[r2SCAN+D3(BJ)] ZrReSe4 [#2], neutral Se_i center, cell size N_atoms = 36: maximum host-atom displacement = 1.529 Å
[r2SCAN meta-GGA] MnTi3C2As2 [P3m1], neutral As interstitial, 32-atom cell: maximum host-atom displacement = 0.592 Å
[r2SCAN meta-GGA] Hf3C2Sb [#194], neutral Hf_i center, cell size N_atoms = 36: maximum host-atom displacement = 2.330 Å
[HSE06 hybrid DFT] CsAgC2 [#131], neutral H_i center, cell size N_atoms = 32: maximum host-atom displacement = 0.549 Å
[r2SCAN meta-GGA] NaCuZr2F11 [#2], neutral Ar_i center, cell size N_atoms = 30: maximum host-atom displacement = 0.701 Å
[r2SCAN meta-GGA] Ga6AlPAs6 [#160], neutral Cu_i center, cell size N_atoms = 42: maximum host-atom displacement = 0.162 Å
[r2SCAN meta-GGA] In8P6AsSb [Pm], neutral As interstitial, 32-atom cell: maximum host-atom displacement = 1.936 Å
[r2SCAN meta-GGA] Sr2LaNbN4 [#31], neutral v_N center (site 2 of 3), cell size N_atoms = 32: maximum host-atom displacement = 0.196 Å
[r2SCAN meta-GGA] Cd5S2Se2Te [#1], neutral Cu_i center, cell size N_atoms = 30: maximum host-atom displacement = 0.180 Å
[HSE06 hybrid DFT] Rb2Zn2OS2 [C2/m], neutral O interstitial, 28-atom cell: maximum host-atom displacement = 0.454 Å
[r2SCAN meta-GGA] SrAg2SnS3Se [#1], neutral S_i center, cell size N_atoms = 32: maximum host-atom displacement = 0.591 Å
[r2SCAN meta-GGA] SrScSb [#129], neutral Sr_i center, cell size N_atoms = 24: maximum host-atom displacement = 0.329 Å
[r2SCAN meta-GGA] Ca2ZrSnN4 [P2/m], neutral Ca interstitial, 32-atom cell: maximum host-atom displacement = 0.613 Å
[r2SCAN+rVV10] HfTiI6 [#162], neutral Ar_i center, cell size N_atoms = 24: maximum host-atom displacement = 0.357 Å
[r2SCAN meta-GGA] Cs2SbSnH [P-1], neutral Sb interstitial, 30-atom cell: maximum host-atom displacement = 1.603 Å
[r2SCAN meta-GGA] Cd4ZnSSe4 [#160], neutral S_i center, cell size N_atoms = 30: maximum host-atom displacement = 1.440 Å